First-principles data

Formula & Symmetry & Method & Orientationally averaged effective hole mass (harmonic average) [m_e] \\
\hline
PdSe6I2 & P-1 & rVV10 & 0.886 \\